B1 magnesium oxide, Cl-on-O substitution, q = +1, defect density 1×10²⁰ cm⁻³, without phonon-carrier scattering
functional: HSE06 (partly with r2SCAN force constants) + T-matrix and Boltzmann transport
remark: the same calculation in r2SCAN missed its lab check on dopants that give free carriers
lattice thermal conductivity at room temperature with defect scattering from the mass difference only: 51.5 W/mK

a free-standing (-101) film of 8 cation layers cut from monoclinic (P21/c) HfO2, with 3 H2O taken up on each face per 35 Å² cell
functional: r2SCAN+rVV10
remark: the same calculation in HSE06 missed its lab check; sensitive to the arrangement of H; the k-mesh can miss a band edge
ionisation energy from the bulk band edge (face with the higher vacuum level): 6.38 eV
ionization energy (IE) from the bulk VBM to the lower of the two faces' vacuum levels: 6.32 eV

*CH$_{3}$CH(CH$_{2}$)CH$_{3}$ → *CH$_{3}$C(CH$_{2}$)CH$_{3}$ + *H on the Al/Sc-terminated Al$_{3}$Sc(111) facet
functional: RPBE//rev-vdW-DF2
remark: not checked against measurements
reaction energy at infinite separation of the adsorbed species: 0.06 eV

Hf$_{0.5}$Zr$_{0.5}$O$_{2}$:Al,Ga (P21/c monoclinic), Al on 3.12% and Ga on 3.12% of cation sites, compensating vacancies on 1.56% of O sites, unstressed, disorder represented by a single Hf$_{15}$Zr$_{15}$AlGaO$_{63}$ quasirandom cell
functional: r2SCAN+rVV10
mean static dielectric constant at fixed strain: 18.3
lowest eigenvalue of the clamped static dielectric tensor: 15.3
intermediate principal clamped static permittivity ε^S: 19.1
largest principal low-frequency dielectric constant, clamped (fixed strain): 20.5

low-density non-crystalline InGaZnO$_{4}$ (mass density 4.75 g/cm³), O atom (bonded to 1 In, 1 Ga and 1 Zn; 3.48 Å from the defect) at interstitial H (charge -1; as a hydroxyl; nearest metals Zn at 2.5 Å, Zn at 2.5 Å, Zn at 3.2 Å, Ga at 3.6 Å and In at 3.6 Å)
functional: DFT (r2SCAN)
remark: not checked against measurements; a learned potential made the glass; metals trap two of the electrons, and in HSE06 such forms are almost never as stable as charge +1; without the cell's charged background, about 0.2 eV higher per unit of positive charge; with the core hole its sign may differ
initial-state O 1s core-level binding energy shift relative to the O average in the defect-free film: -0.62 eV
initial-state contribution to the O 1s binding energy shift, referenced to the same atom with no defect present: -0.02 eV

NH$_{3}$ on p(2×1)-O/Mo(110), 0.5 ML O in threefold hollows, molecular adsorbate, areal density 0.89 nm⁻²
functional: vdW-DF2
shortest N(adsorbate)-Mo(surface) bond length: 2.40 Å

wurtzite CoO(0001) with 5.7 bridging OH per nm² (a model of cobalt's native oxide), tetrakis(dimethylamido)hafnium adsorbed on a full inhibitor layer of butanethiol (bound by BuSH + OH* → C4H9S* + H2O; 5.7 per nm²), less one molecule per cell,, 1.40 nm² cell, gas at 10 Pa
functional: transition-state theory on r2SCAN+rVV10
remark: not checked against measurements; with estimated vibrations
log10(equilibrium coverage) of the molecularly adsorbed species at 250 °C, as a fraction of sites and with reactions neglected: -10.6

gaseous BCl(OiPr)⁻, singlet, in loosely held pieces, anion of: chloro(isopropoxo)boron
functional: ωB97X-D3(BJ)
boron–chlorine distance: 6.101 Å
boron–oxygen distance: 1.264 Å

an extra Cl atom in amorphous Ru50Ta50, mean over cells, without zero-point energy
functional: RPBE on rescaled r2SCAN geometries
remark: not checked against measurements; a site's energy may be too low, if the glass itself settled; an unconverged hop may be higher; for H in metallic glasses such barriers are mostly above the measured ones; a learned potential made the glass
diffusion barrier: 2.04 eV

gas-phase dissociative ionization e⁻ + SnH2(NMe3) → SnH(NMe3)⁺ + H + 2 e⁻
functional: ωB97M-V//ωB97X-D3(BJ)
remark: not checked against measurements
reaction threshold energy from thermochemistry at 0 K: 8.61 eV

tungsten (Im$\bar{3}$m), fully relaxed (112)[11$\bar{1}$] shear deformation
functional: DFT (r2SCAN)
remark: past the first instability in r2SCAN
E$_{strain}$ at shear strain γ = 31.5%: 550.2 meV/atom
E$_{strain}$ at shear strain γ = 35%: 647.5 meV/atom
E$_{strain}$ at shear strain γ = 38.5%: 746.9 meV/atom
E$_{strain}$ at shear strain γ = 42%: 845.8 meV/atom

carbon (Fd$\bar{3}$m), fully relaxed (001)[110] shear deformation
functional: DFT (r2SCAN)
remark: past the first instability in r2SCAN
stiffness of the softest long-wavelength acoustic mode at a shear strain of 21%: -53.8 GPa

c-indium oxide, Ge–N complex (Ge$_\text{In}$–N$_\text{O}$), charge 0, on the In site with 6 O at 2.18 Å, atom: In with 1 N at 2.15 Å and 5 O at 2.15 to 2.26 Å, 2.1 Å from the defect
functional: DFT (r2SCAN)
ground-state Bader charge of In: 1.87 e
Δq$_{Bader}$(In) relative to the pristine bulk: -0.07 e

gas-phase dissociation OiPr → iPr + O, parent molecule: isopropoxyl radical
functional: PBE0-D3(BJ)//ωB97X-D3(BJ)
remark: not checked against measurements
bond strength (BDE, 0 K): 3.89 eV

post-reaction complex for the gas-phase ligand metathesis Al(CH$_{3}$)$_{2}$Cl + BH$_{3}$ → AlH(CH$_{3}$)Cl + BH$_{2}$CH$_{3}$, singlet state
functional: ωB97X-D3(BJ)
entropy minus the summed entropies of the isolated reactants, all at 1 bar and 298 K: -158.4 J/(mol K)
length of the additional Al-B bond between the two reactants: 2.16 Å
Mayer bond order of the additional Al–B bond between the two reactants: 0.37
length of the additional Al-H bond between the two reactants: 1.73 Å
Mayer bond order of the additional Al–H bond between the two reactants: 0.45
q$_{Hirshfeld}$ (first reactant fragment): 0.13 e

the gas-phase dissociation HfCp(OH) → Hf(OH) + Cp
functional: B2GP-PLYP-D3(BJ)//ωB97X-D3(BJ)
remark: not checked against measurements
bond strength (BDE, 0 K): 4.42 eV